DFT results

1. an isolated pair of neutral Ag and Bi atoms, lowest electronic state found, relative to the separate atoms: scalar-relativistic r2SCAN (remark: not checked against measurements; lacks spin-orbit coupling, which matters here) interaction energy at a separation of 2 Å 2.534 eV, interaction energy at a separation of 2.2 Å -0.210 eV, interaction energy at a separation of 2.4 Å -1.278 eV
2. clean TiN(100), reaction MoO2Br2 → MoO2Br* + Br* at a full inhibitor layer of butanethiol (bound by BuSH → C4H9S* + ½ H2; 5.6 per nm²), 10 Pa gas pressure, 1.78 nm² cell: transition-state theory on r2SCAN+rVV10 (remark: not checked against measurements; from a constrained structure, not a true saddle; other bonds change too; the inhibitors move aside, over an unknown barrier; the product can fall back, so it assumes a further step that takes 1 s; the reference layer relaxed to a lower form; the top may be a constrained point on the way into the layer; with estimated vibrations) log₁₀ of the net reaction rate per surface site (s⁻¹) at 250 °C, side reactions ignored -8.5, log₁₀ of the net reaction rate per surface site (s⁻¹) at 400 °C, side reactions ignored -6.7, log₁₀ of the net reaction rate per surface site (s⁻¹) at 550 °C, side reactions ignored -6.3
3. amorphous SiO$_{2}$ film surface with an areal OH density of 4.1/nm², reaction [C4H9O3P]H* + Hf(MeCp)2Me(OMe) → [C4H9O3P]Hf(MeCp)2(OMe)* + CH4 (Hf(MeCp)2Me(OMe) = methoxo(methyl)bis(methylcyclopentadienyl)hafnium) at a full inhibitor layer of butylphosphonic acid (bound by BuPO3H2 + OH* → PC4H10O3* + H2O; 3.4 per nm²), 10 Pa gas pressure, 1.45 nm² cell: transition-state theory on ωB97M-V//r2SCAN+rVV10 (remark: not checked against measurements; a spectator ligand has slipped on or left its metal; from a constrained structure, not a true saddle; one patch of a glass that a learned potential made; the separated products may be too high; the slab has a lower form; the top may be a constrained point on the way into the layer; with estimated vibrations) log₁₀ of the net reaction rate per surface site (s⁻¹) at 150 °C, side reactions ignored -7.5, log₁₀ of the net reaction rate per surface site (s⁻¹) at 250 °C, side reactions ignored -6.8, log₁₀ of the net reaction rate per surface site (s⁻¹) at 350 °C, side reactions ignored -6.3
4. rhodium silicide Rh$_{2}$Si [Pnma, No. 62], 0.2 at.% Rh-rich: RPBE + transition-state theory with r2SCAN vibrations (remark: the same calculation in r2SCAN missed its lab check on diffusion in compounds; a lower path may exist) activation energy for net-transport (non-tracer) diffusion of Rh along the c axis at 300 °C 3.17 eV, lg D of Rh parallel to c at 100 °C, mass-transport diffusivity rather than tracer diffusivity, D in cm² s⁻¹ -42.4, lg D of Rh parallel to c at 300 °C, mass-transport diffusivity rather than tracer diffusivity, D in cm² s⁻¹ -27.4, lg D of Rh parallel to c at 400 °C, mass-transport diffusivity rather than tracer diffusivity, D in cm² s⁻¹ -23.3
5. the gas-phase dissociative electron attachment e⁻ + MoHCl2 → MoHCl⁻ + Cl: B2GP-PLYP-D3(BJ)//ωB97X-D3(BJ) (remark: not checked against measurements) 0 K thermochemical threshold energy 2.23 eV
6. adlayer of Cp on Al-terminated θ-CuAl2(001), in-plane cell area 1.83 nm²: rev-vdW-DF2 (remark: not checked against measurements; the surface itself rearranges) integral formation energy per adsorbate at 4.4 nm⁻², CH$_{4}$(g)/H$_{2}$(g) references 5.50 eV, integral formation energy per adsorbate at 4.9 nm⁻², CH$_{4}$(g)/H$_{2}$(g) references 5.71 eV, integral formation energy per adsorbate at 5.5 nm⁻², CH$_{4}$(g)/H$_{2}$(g) references 5.98 eV
7. CH$_{3}$C(C)CH$_{2}$/Ru(10$\bar{1}$1) adsorption system: rev-vdW-DF2 (remark: this method missed its lab check) formation energy w.r.t. CH$_{4}$(g) + H$_{2}$(g) 2.23 eV
8. gas-phase reaction Mg(NEtMe)2 → Mg(NEtMe) + NEtMe: a collision-limit estimate on ωB97M-V//PBE0-D3(BJ) (remark: not checked against measurements) maximum possible log10 k∞ at 200 °C, k∞ in s⁻¹ -12.9, maximum possible log10 k∞ at 300 °C, k∞ in s⁻¹ -7.2, maximum possible log10 k∞ at 400 °C, k∞ in s⁻¹ -3.2
9. amorphous InGaZnO$_{4}$ network, one He atom, at the bottleneck of one simulation cell, within a ring of 3 Ga, 1 Zn and 4 O, centered 1.67 Å from the nearest atom of the unperturbed glass, shortest contact He···O 2.05 Å: r2SCAN+rVV10 (remark: a learned potential made the glass) hopping distance for the barrier crossing 3.9 Å, max net atomic shift over the hop (glass atoms only) 0.6 Å, migration energy E$_{m}$ for that individual jump from its shallower side, computed with coarser settings 0.59 eV, E$_{m}$ of that single hop from its lower-energy site (coarser settings) 0.73 eV
10. zb-Al$_{0.83}$Sc$_{0.17}$N:In with In on 12.5% of cation sites, zero stress, one Al$_{34}$Sc$_{8}$In$_{6}$N$_{48}$ special quasirandom structure (SQS): r2SCAN+rVV10 effective coordination number of N 3.8, mean bond length of nitrogen atoms 1.942 Å
11. CsCl-type MgAg: RPBE a 3.380 Å; vs expt.: a = 3.305 Å (CsCl type (B2))
12. wurtzite GaN with Sc on 50% of the cation sites, (0001) film at +2% biaxial strain, one quasi-random Ga24Sc24N48 cell: LDA (remark: the same calculation in r2SCAN+rVV10 missed its lab check) ε$_{xx}$^∞ (x ⊥ c) 6.54, ion-clamped dielectric constant parallel to c 6.91
13. layered hexagonal phase of GaN with a lutetium cation fraction of 8.33%, constrained to stay flat, on a wurtzite-phase (0001) template at 0% epitaxial strain, single quasirandom Ga$_{44}$Lu$_{4}$N$_{48}$ supercell: r2SCAN (remark: not checked against measurements) energy relative to the wz film 507.5 meV per formula unit
14. bixbyite In2O3 [Ia-3], B on O's site: HSE06 (remark: may be too deep; an unsure finite-size correction; a charge may not be stable; the host's gap may be too narrow; a less sure level) trap level E$_{t}$ − E$_{v}$ (5+/4+) 1.74 eV, trap depth E$_{c}$ − E$_{t}$ (5+/4+) 0.86 eV
15. loss of one H atom from adsorbed H$_{2}$O$_{2}$ to the Ir(111) surface, leaving OOH* and H*: rev-vdW-DF2 (remark: this method missed its lab check; further bonds break past the saddle) reaction barrier measured from the adsorbed reactant 0.55 eV, transition-state energy referenced to the vapour-phase reactant -0.11 eV
16. wet-etch reaction in which aqueous H$_{2}$F$_{3}$⁻ breaks the Si-Si bond of silicon modeled as a SiH(SiH$_{3}$)$_{2}$-SiH$_{3}$ cluster, extra explicit waters: 3, etchant: 1 M, mechanism: associative: ωB97M-V/SMD//B3LYP-D4 (remark: this method missed its lab check) ΔG of the reactant complex vs. separated reactants (25 °C) 30.5 kJ mol⁻¹, G(TS1) − ΣG(isolated reactants) at 25 °C (Si–F bond formation and 3 H transfers) 77.7 kJ mol⁻¹, free energy of the adduct intermediate relative to the isolated reactants at 25 °C 68.3 kJ mol⁻¹, Gibbs energy at 25 °C of the second activated complex (Si–Si bond scission and 2 hydrogen transfers) taking the separated reactants as zero 111.2 kJ mol⁻¹, Gibbs energy ΔG of the post-reactive complex relative to the reactants at infinite separation (25 °C) -48.9 kJ mol⁻¹